{"formula": "step in which adsorbed CH3CCH and adsorbed O react to give adsorbed CH3CC and adsorbed OH on Mo(321)", "xc": "rev-vdW-DF2", "remark": "not checked against measurements", "energy change of the surface reaction, each species adsorbed on its own [eV]": 0.45}